First-principles data

1. isolated system of one neutral argon atom and one neutral zinc atom, lowest electronic state found, classical scattering by the repulsive part of the potential, by centre-of-mass energy: scalar-relativistic ωB97M-V (remark: not checked against measurements) momentum-transfer cross section at 100 eV 3.38 Å², momentum-transfer cross section at 300 eV 1.94 Å², momentum-transfer cross section at 1000 eV 1.01 Å², momentum-transfer cross section at 3000 eV 0.488 Å²
2. isolated system of one neutral silver atom and one neutral tantalum atom, lowest electronic state found, classical scattering by the repulsive part of the potential, by centre-of-mass energy: scalar-relativistic CCSD(T) (remark: not checked against measurements) momentum-transfer cross section at 100 eV 5.06 Å², momentum-transfer cross section at 300 eV 3.33 Å², momentum-transfer cross section at 1000 eV 1.97 Å², momentum-transfer cross section at 3000 eV 1.12 Å²
3. isolated system of one neutral titanium atom and one neutral thallium atom, lowest electronic state found, classical scattering by the repulsive part of the potential, by centre-of-mass energy: scalar-relativistic r2SCAN (remark: not checked against measurements) momentum-transfer cross section at 100 eV 4.80 Å², momentum-transfer cross section at 300 eV 2.94 Å², momentum-transfer cross section at 1000 eV 1.61 Å², momentum-transfer cross section at 3000 eV 0.861 Å²
4. isolated system of one neutral cesium atom and one neutral platinum atom, lowest electronic state found, classical scattering by the repulsive part of the potential, by centre-of-mass energy: scalar-relativistic PBE0 (remark: not checked against measurements) momentum-transfer cross section at 100 eV 5.71 Å², momentum-transfer cross section at 300 eV 3.86 Å², momentum-transfer cross section at 1000 eV 2.27 Å², momentum-transfer cross section at 3000 eV 1.28 Å²
5. isolated system of one neutral titanium atom and one neutral rhodium atom, lowest electronic state found, classical scattering by the repulsive part of the potential, by centre-of-mass energy: scalar-relativistic PBE0 (remark: not checked against measurements) momentum-transfer cross section at 100 eV 3.62 Å², momentum-transfer cross section at 300 eV 2.36 Å², momentum-transfer cross section at 1000 eV 1.35 Å², momentum-transfer cross section at 3000 eV 0.692 Å²
6. an isolated pair of neutral B and Al atoms, lowest electronic state found, classical scattering by the repulsive part of the potential, by centre-of-mass energy: scalar-relativistic ωB97M-V (remark: not checked against measurements) momentum-transfer cross section at 100 eV 1.69 Å², momentum-transfer cross section at 300 eV 0.810 Å², momentum-transfer cross section at 1000 eV 0.318 Å², momentum-transfer cross section at 3000 eV 0.105 Å²
7. isolated system of one neutral beryllium atom and one neutral iodine atom, lowest electronic state found, classical scattering by the repulsive part of the potential, by centre-of-mass energy: scalar-relativistic ωB97M-V (remark: not checked against measurements) momentum-transfer cross section at 100 eV 2.72 Å², momentum-transfer cross section at 300 eV 1.43 Å², momentum-transfer cross section at 1000 eV 0.626 Å²
8. isolated system of one neutral indium atom and one neutral iridium atom, lowest electronic state found, classical scattering by the repulsive part of the potential, by centre-of-mass energy: scalar-relativistic Hartree-Fock (remark: not checked against measurements) momentum-transfer cross section at 100 eV 5.67 Å², momentum-transfer cross section at 300 eV 3.67 Å², momentum-transfer cross section at 1000 eV 2.11 Å², momentum-transfer cross section at 3000 eV 1.19 Å²